Cs2Na2MgCd3Sb4 (#8) was studied in r²SCAN, where its density equals 4.871 g/cm³, its mean distance to the nearest neighbour equals 3.074 Å, its lattice constant a equals 20.98 Å, its lattice constant b equals 4.858 Å, its lattice constant c equals 8.452 Å and its β of the conventional cell equals 113.3 °.

Within r²SCAN, a niobium substitutional on tantalum (next to 3 Mo and 11 Ta) in intermetallic Ta6Mo (#166) (on 1 of 24 sublattice sites) is found to have a lattice constant a of 4.651 Å, a lattice constant c of 19.79 Å, a mean distance from the doped site to its 14 nearest neighbours of 3.032 Å and a change in volume per atom of -0.005 %.